Computed values

## amorphous InGaZnO4, O atom (bonded to 1 Ga and 3 Zn; 2.87 Å from the defect) at an O vacancy holding two H (charge +2; as one H on metal and a hydroxyl; the missing O was bonded to 3 In and 1 Zn; nearest metals Zn at 1.7 Å, In at 2.2 Å, In at 2.3 Å, In at 2.5 Å and Zn at 3.0 Å)
r2SCAN results
remark: such values missed their lab check; a learned potential made the glass; the sign means little, as η is near 1
¹⁷O C_Q: 1.87 MHz
ηQ: 0.99

## gaseous CHF2CH2, name: 2,2-difluoroethyl radical
ωB97X-D3(BJ) results
ZPVE: 1.253 eV
harmonic frequency of the softest vibrational mode: 125 cm-1
highest vibrational frequency in the harmonic approximation: 3309 cm-1

## H/Mo(110) with 21.5 H atoms nm⁻² adsorbed on the originally clean surface, reaction 1/2 H2(g) → H(surface), 0.84 nm² cell
RPBE//r²SCAN+rVV10 results
remark: r2SCAN+rVV10 missed its lab check
ΔEr averaged over coverage from 0 to this value: -0.32 eV
average ΔE of reaction over the coverage range from 14.3 per nm² to the present coverage: 0.16 eV

## clean (-111)-oriented monoclinic HfO2 surface, surface Hf atom (bonded to 6 O, and to O of the adsorbate; 1.3 Å below the adsorbate-free surface's top heavy atom) beside intact adsorbed H2O, coverage 0.76 per nm²
PBEsol ΔSCF on r²SCAN+rVV10 geometries results
remark: its lab check passed, but had no case like this; at best metastable, as a reacted form is lower; less sure for a transition metal in a compound
Hf 4f7/2 CLS relative to the substrate component: 0.08 eV

## α-cristobalite SiO2(101) surface with 4.9 NH2/nm², band of the rock of CH3 bonded to N (mixed with the rock of CH3 bonded to C; the higher in wavenumber of 2 such; 2 modes per cell) at the reacting site after the step N-H* + Hf(NEtMe)4 → N-Hf(NEtMe)3* + HNEtMe, 1.6 nm² cell
rev-vdW-DF2 results
remark: such values missed their lab check in r2SCAN+rVV10; one of several forms of this termination; the product may have lower forms
mean harmonic wavenumber weighted by IR intensity: 1197 cm-1

## Ru [P6_3/mmc], jump of one solute Ir atom into a neighboring Ru vacancy, 2.64 Å jump with fractional vector 0.33, 0.67, 0.5
PBEsol + a wind-force scattering model results
remark: the same calculation in r2SCAN missed its lab check; its sign is often wrong in transition metals
wind effective valence times resistivity, K, with the current parallel to the atomic jump (negative sign for a wind force along the electron flow): 93 μΩ cm

## amorphous Si3N4 surface with 4.3 NH2 nm⁻² and 4.3 NH nm⁻², MoCl5 adsorbed on a full inhibitor layer of butylamine (bound by BuNH2 → C4H11N*; 1.7 per nm²), less one molecule per cell,, 1.16 nm² cell
HSE06-D3(BJ)//r²SCAN+rVV10 results
remark: not checked against measurements; a better pose may have been missed; one patch of a glass that a learned potential made; the slab has a lower form
molecular ΔE_ads (negative for binding): -1.89 eV

## CsCl-type RuAl(110) / C11b WSi2(110) junction, listed from the bottom up, matched at 11:8 surface cells, strained by up to 2.1%, each crystal's close-packed rows turned from the last one's by 13°
r2SCAN results
remark: this method missed its lab check; an idealized interface; it has moments that may be an artifact
interfacial work of adhesion between the RuAl underlayer and the WSi2 overlayer: 3.84 J/m²

## amorphous indium gallium zinc oxide with an atomic ratio of In:Ga:Zn = 5:1:6, Zn atom (bonded to 4 O; 2.96 Å from the defect) at an O vacancy (charge +2; the missing O was bonded to 2 In and 2 Zn; nearest metals Zn at 2.3 Å, In at 2.4 Å, Zn at 2.5 Å, In at 2.6 Å and Zn at 3.0 Å)
r2SCAN results
remark: not checked against measurements; a learned potential made the glass; without the cell's charged background, about 0.2 eV higher per unit of positive charge; with the core hole its sign may differ
initial-state chemical shift of the Zn 1s binding energy from its mean in the defect-free film: 0.21 eV
initial-state Zn 1s core-level binding energy shift relative to the same atom in the defect-free structure: -0.03 eV

## Si(100)-(2×1), with one OH and one H on each dimer, and every OH on the same side of the row, band of the antisymmetric deformation of CH3 bonded to N (mixed with the antisymmetric deformation of CH3 bonded to C; the lower in wavenumber of 2 such; 3 modes per cell) at the reacting site after the step O-H* + Hf(NEtMe)4 → O-Hf(NEtMe)3* + HNEtMe, 1.2 nm² cell
PBEsol results
remark: not checked against measurements; the product may have lower forms
infrared band strength per cell for out-of-plane polarisation: 7.2 km/mol

## amorphous indium gallium zinc oxide with an atomic ratio of In:Ga:Zn = 3:1:1, In atom (with a share of the trapped electrons; neighbours O at 2.15, 2.21, 2.27 and 2.28 Å; nearest metal In at 2.80 Å; 1.74 Å from the defect) at an O vacancy (charge 0; the missing O was bonded to 3 In; nearest metals In at 1.7 Å, In at 2.0 Å, In at 2.6 Å, Zn at 3.3 Å and In at 3.6 Å)
HSE06 on r²SCAN geometries results
remark: such values missed their lab check, which had only other elements; a learned potential made the glass
¹¹⁵In nuclear quadrupole coupling constant (C_Q): -196 MHz
ηQ: 0.45

## CH2C(O)CHCHCHCH on Ir(211)
rev-vdW-DF2 results
shortest interfacial C–Ir bond, adsorbate C to surface Ir: 2.00 angstrom
shortest interfacial O–Ir bond, adsorbate O to surface Ir: 2.08 angstrom
maximum C–C bond distance in the adsorbate: 1.48 angstrom
d_C–O of the adsorbed species: 1.30 angstrom

## the gas-phase reaction HfCp(OH)3 → HfCp(OH)2 + OH
r²SCAN-D4//PBE0-D3(BJ) results
remark: not checked against measurements
bond-breaking enthalpy at 298 K: 502.9 kJ/mol

## one Ti atom on free-standing graphene with a divacancy whose 4 rim atoms each carry one H, at the transition state for passing through
r²SCAN+rVV10 results
energy required to deform the sheet: 2.93 eV

## H2O on the clean bixbyite In2O3(111) surface, coverage 0.56 per nm², intact
RPA@PBEsol//r²SCAN+rVV10 results
adsorption energy, negative when adsorption is favourable: -0.80 eV

## thermal ALD of RhAl on Al/Rh-terminated RhAl(110) from Rh(Me-amd)(CO)2, then AlI3, then H2, doses: 10 Pa for 2 s then 100 Pa for 10 s then 100 Pa for 10 s, with 5 s purges, Me-amd: N,N'-dimethylacetamidinate
a mean-field microkinetic model on r²SCAN+rVV10//rev-vdW-DF2 (worse than guessing on published processes) results
remark: this model missed its lab check; growth from the precursor alone may be false; the precursor already loosens a ligand as it lands; the model has no sink for the precursor's carbon, so any that stays limits growth; unlimited, CVD-like growth from an endless supply of gas, off the film's composition, with solid C favoured
net areal density of Al atoms added per cycle at 400 °C: 1600 atoms/nm²
net areal density of Rh atoms added per cycle at 400 °C: 120000 atoms/nm²

## Co [Fm-3m], O migration by the interstitial mechanism, ferromagnetic, under 1 bar of O2, as if the solution stayed dilute and no compound formed
PBEsol + harmonic transition-state theory on rescaled RPBE geometries and vibrations results
remark: the same calculation in RPBE missed its lab check on diffusivities; beyond the dilute limit, so only a formal value
log10 permeability in atoms/(m·s) at 100 °C: 8.0
log10 permeability in atoms/(m·s) at 400 °C: 12.4

## the gas-phase reaction Rh(Me-amd)(cod) + H2 → RhH(cod) + HMe-amd, Me-amd: N,N'-dimethylacetamidinato, cod: 1,5-cyclooctadiene
transition-state theory on r²SCAN-D4//PBE0-D3(BJ) results
remark: not checked against measurements; the saddle lies below the separated products; oxidative addition wasn't searched
log10 of the pseudo-first-order rate coefficient (s⁻¹) at 200 °C under 100 Pa of the co-reactant: -5.1
log10 of the pseudo-first-order rate coefficient (s⁻¹) at 300 °C under 100 Pa of the co-reactant: -2.3
log10 of the pseudo-first-order rate coefficient (s⁻¹) at 400 °C under 100 Pa of the co-reactant: -1.4

## gaseous AlF3(PMe3), name: trifluoro(trimethylphosphine)aluminium
ωB97M-V//ωB97X-D3(BJ) results
remark: not checked against measurements; the ion is at best metastable; a dipole-bound anion wouldn't show in this basis
electron affinity (adiabatic, anion in loosely held pieces): -0.35 eV

## Cu grown pseudomorphically on Pt(110), 3 monolayers
r²SCAN+rVV10 results
remark: the program warned about an electronic state; the slab's magnetism may be an artefact; two layers have merged into one denser, buckled layer
E_vac − EF: 4.77 eV
shortest adlayer–Pt(substrate) interatomic distance, first adlayer: 2.52 angstrom
net atomic charge from Bader analysis, per first-layer atom: 0.25 e
magnitude of the Hirshfeld spin population N↑ − N↓ per atom in the top layer: 0.00 μ_B
d-band center (εd) of the topmost layer relative to EF: -2.22 eV

## gaseous VO(OiPr)⁻, anion of: isopropoxooxovanadium
ωB97M-V//ωB97X-D3(BJ) results
ground-state multiplicity: 4

## gas-phase reaction CH2CO → CH2 + CO
a collision-limit estimate on PBE0-D3(BJ) with Lindemann falloff results
remark: not checked against measurements; the products need a change of spin
log k upper limit (base 10, k in s⁻¹) at 300 °C and 100 Pa N2: -18.8

## elementary step CH2C* + O* → CHC* + OH* on W(110)
harmonic transition-state theory on RPBE//rev-vdW-DF2 results
remark: a lower path, on which other bonds change too, may exist
log10 of the forward rate coefficient in s⁻¹ per surface site at 200 °C, for unit coverages of the reactants: -2.5
log10 of the forward rate coefficient in s⁻¹ per surface site at 300 °C, for unit coverages of the reactants: 0.2
log10 of the forward rate coefficient in s⁻¹ per surface site at 400 °C, for unit coverages of the reactants: 2.1
log10 of the reverse rate coefficient in s⁻¹ per surface site at 300 °C, for unit coverages of the reacting species: 2.2

## initially bare amorphous Al2O3, after replacing 9.9 O per nm² by 2 F each, removal of one surface atom as AlF3(g), 1.11 nm² cell
RPBE//r²SCAN+rVV10 results
remark: not checked against measurements; a rebuilt layer, which a real surface needn't reach; an upper bound; one patch of a glass that a learned potential made; the slab may be too thin
ΔE_removal at the most favorable site found, with any ligands drawn from the surface: 1.74 eV